Formula & Space group & Functional & Remark & Surface energy [J/m²] \\
\hline
RbB₄CN₃(0001) & P-6m2, No. 187 & r2SCAN+rVV10 & perhaps lowered by a distortion & 0.59 \\